First-principles data

We ran r²SCAN on MnRh4Sn6 (110) (I-42m) and found that its surface energy is 1.29 J/m².
When the (11-23) surface of Nb2Co3Ga (P63/mmc) is calculated with r²SCAN, the surface energy is 2.58 J/m².
When the (111) surface of half-Heusler MnPtSn (F-43m) is calculated with r²SCAN, the surface energy is 1.04 J/m².
We ran r2SCAN+rVV10 on Ba4Ti3O10 (001) (I4/mmm) and found that its surface energy is 0.56 J/m².
We ran r2SCAN+rVV10 on GeI2Cl2 (11-2) (C2/c) (remark: perhaps lowered by a distortion) and found that its surface energy is 0.10 J/m².
We ran r²SCAN on Ti2Fe3Pt3 (111) (Pmmm) and found that its surface energy is 2.23 J/m².
We ran GGA-PBEsol on TiCoBi (100) (F-43m) (nonmagnetic calculation) and found that its surface energy is 1.71 J/m².
When BaBi6V4O20 (010) (P-1) is calculated with r²SCAN (remark: perhaps lowered by a distortion), the surface energy is 0.56 J/m².
We ran r²SCAN on FeB-type titanium monosilicide (001) and found that its surface energy is 2.00 J/m².
We ran r²SCAN on the (11-26) surface of Ti3ON (R3c) and found that its surface energy is 2.20 J/m².
We ran r²SCAN on MAB phase manganese aluminum boride (041) (Cmmm) and found that its surface energy is 1.85 J/m².
When Sc3TiO6 (111) (Ia-3) is calculated with r²SCAN, the surface energy is 1.08 J/m².
We ran r²SCAN on the (211) surface of ThSi (Pnma) and found that its surface energy is 1.26 J/m².
We ran r²SCAN on La8Ge5Te (110) (I-4) and found that its surface energy is 0.86 J/m².
We ran r²SCAN on IrGe (101) (Pnma) and found that its surface energy is 1.76 J/m².
We ran r²SCAN on a (110)-oriented surface of Sr2SnO4 (strontium orthostannate) (P42/ncm) and found that its surface energy is 1.09 J/m².
We ran r²SCAN on the (111) surface of CuNbO3 (C2/m) (remark: perhaps lowered by a distortion) and found that its surface energy is 0.62 J/m².
When Mn2ZnN (011) (Cmcm) is calculated with r²SCAN, the surface energy is 1.16 J/m².
We ran r2SCAN+rVV10 on sulvanite-type copper vanadium telluride (211) (P-43m) (remark: may be polar) and found that its surface energy is 0.72 J/m².
When Ho4InSe2 (023) (Cmcm) is calculated with r2SCAN+rVV10, the surface energy is 1.08 J/m².
When ThMnCo4 (21-30) (P-6m2) is calculated with r²SCAN, the surface energy is 1.94 J/m².
When PbZnF6 (2-1-16) (R-3) is calculated with r²SCAN, the surface energy is 0.54 J/m².
We ran r²SCAN on La2AgAuCd (110) (Cmmm) and found that its surface energy is 0.88 J/m².
We ran r²SCAN on Sc5MgCo4 (0001) (R-3m) and found that its surface energy is 1.24 J/m².